Calculated properties

α-quartz SiO₂(0001) with 9.7 geminal silanol groups per nm², reaction O-H* + InMe3 → O-InMe2* + CH4 (first ligand exchange), surface cell area 1.44 nm² by transition-state theory on r2SCAN+rVV10 (remark: this method missed its lab check on barriers) => log10 k_ads→TS (k in s⁻¹) at 300 °C 8.4, log10 k_ads→TS (k in s⁻¹) at 400 °C 9.0